[rev-vdW-DF2] Al(CH3)2Cl on Al/Co-terminated CoAl(110) in the presence of preadsorbed CH2CHCH2 (3.3 × 10¹⁴ cm⁻²), surface cell area 0.91 nm²: shortest Al-Co distance (adsorbate Al, surface Co) = 2.46 Å, shortest Cl-Co distance (adsorbate Cl, surface Co) = 2.32 Å, d(Al–C) in the adsorbate = 2.00 Å, d(Al–Cl) in the adsorbate = 2.37 Å